Computed values

[GLLB-SC] B2SbAs in Cm: direction-averaged hole mass mh (harmonic mean) = 0.287 m_0
[r2SCAN] AuPF6 in C2/c, #15 (remark: doubtful: it relaxed to a cell whose proportions differ from the given one's by over 8%): direction-averaged hole mass mh (harmonic mean) = 5.880 m_0, energy relative to the Fm-3m phase = -51.87 meV per atom
[r2SCAN] LaSeH in P-6m2: direction-averaged hole mass mh (harmonic mean) = 0.431 m_0, median energy of optical transitions = 5.577 eV
[PBEsol] InGa3P4 in P-4m2, on the lattice of InAl3P4: direction-averaged hole mass mh (harmonic mean) = 0.192 m_0
[PBEsol] Ga2Se3 in P6_1, #169: direction-averaged hole mass mh (harmonic mean) = 0.397 m_0
[PBEsol] Ba3Ca2Nb4O15 in P3m1, #156: direction-averaged hole mass mh (harmonic mean) = 1.642 m_0
[LDA] B8 BaO, under biaxial strain of -3% in the (10-10) plane (remark: doubtful): direction-averaged hole mass mh (harmonic mean) = 0.833 m_0
[PBEsol] Be8CoIrAl2 in P-4m2, #115: direction-averaged hole mass mh (harmonic mean) = 0.317 m_0, median energy of optical transitions = 2.813 eV